Simulation summary

Calculations on 4H-SiC (P63mc) with Tl on 2.78% of the C sites (1.3×10²¹ cm⁻³) (periodic array of neutral dopants, site beside 4 Si (hexagonal), at the undoped r2SCAN lattice, site symmetry 3m, no spin-orbit coupling) with LAK on r2SCAN geometries (remark: not checked against measurements; another form is close in energy, and other methods may prefer it) yield a theoretical mean energy of the third-lowest minority-spin impurity band in the gap (above the valence band edge) of 2.35 eV, a theoretical bottom of the third-lowest minority-spin impurity band in the gap (above the valence band edge) of 1.96 eV, a theoretical top of the third-lowest minority-spin impurity band in the gap (above the valence band edge) of 2.64 eV, a filling of the third-lowest minority-spin impurity band in the gap of 22 %, a share on Tl of the third-lowest minority-spin impurity band in the gap of 30 % and a share on Tl's neighbors of the third-lowest minority-spin impurity band in the gap of 26 %. Calculations on V-doped 4H-SiC (P6₃mc, 1.3×10²¹ cm⁻³, 2.78% of C sites substituted) (periodic array of neutral dopants, site beside 4 Si (hexagonal), at the undoped r2SCAN lattice, site symmetry m, no spin-orbit coupling) with LAK on r2SCAN geometries (remark: not checked against measurements; another form is close in energy, and other methods may prefer it) yield a theoretical mean energy of the third-lowest minority-spin impurity band in the gap (above the valence band edge) of 1.93 eV, a theoretical bottom of the third-lowest minority-spin impurity band in the gap (above the valence band edge) of 1.86 eV, a theoretical top of the third-lowest minority-spin impurity band in the gap (above the valence band edge) of 1.99 eV, a filling of the third-lowest minority-spin impurity band in the gap of 100 %, a share on V of the third-lowest minority-spin impurity band in the gap of 59 % and a share on V's neighbors of the third-lowest minority-spin impurity band in the gap of 15 %.